DFT results

r2SCAN run on silicon-I, Au–B defect pair (Au_Si–B_Si), charge 0, Cs but nearly C3v symmetry, atom: the defect's B, with 3 Si and 1 Au as neighbours (remark: the ground state's spin is unsure; a nearby empty level may soften the modes too much; another spin is lower in r2SCAN) finished: single-atom spring constant k_max along the stiffest direction with all other atoms clamped = 13.8 eV/Å², on-site IFC (intermediate axis, other atoms fixed) = 12.1 eV/Å², on-site force constant along the softest direction (all other atoms fixed) = 7.03 eV/Å²